DFT results

According to MACE-MPA-0 (machine-learned potential), barium titanium trisulfide (BaTiS3) in P3m1 has a lowest optical phonon at the zone centre (negative if imaginary) of 69.86 cm⁻¹. At the DFT (r2SCAN) level, gamma-copper monobromide in F-43m (-1% biaxial strain parallel to (111)) shows a computed smallest direct gap of 0.906 eV. Measurements on unstrained CuBr (cubic, F-43m) find a band gap of 2.94 eV (293 K). According to DFT (r2SCAN), Hf3ZrN2 in Cc (remark: doubtful: it includes the strain energy of another functional's geometry) has an energy relative to the Amm2 order of -0.097 meV/atom. At the DFT (PBE) level, AsMn2SbO6 in R3m shows a density of states within about 0.2 eV of the Fermi level of 0.149 states/eV per atom, a spin polarisation near the Fermi level of 100 % and a largest spin moment on one atom of 3.734 μB. According to DFT (PBE), Ti3Hf2C2N3 in R3m (-2.4% biaxial strain parallel to (0001)) has a volume of 10 Å³/atom. According to MACE-MPA-0 (machine-learned potential), a 2D sheet of CoC2N2S2 (in-plane uniaxial ε = +6%, ⊥ shortest lattice translation) has an energy relative to the unstrained cell of 30.39 meV/atom and a uniaxial stress, positive in tension of 6.166 N/m. According to GW (G0W0 from PBE), TlGeI3 in R3m (+0.8% uniaxial strain along [0001]) has a computed smallest direct gap of 1.508 eV. According to PET-MAD-S 1.6 (machine-learned potential), Cs4ClBr3 in Cmmm (-1.5% biaxial strain parallel to (001)) has a volume of 38 Å³/atom.